## O$_8$Sr$_2$V$_3$ [C2/m]
r²SCAN+U results
remark: without LO-TO splitting
highest Γ-point phonon frequency: 717 cm^-1

## CrF$_5$Ti [C2/m]
r²SCAN+U results
remark: has imaginary modes; without LO-TO splitting
highest Γ-point phonon frequency: 598 cm^-1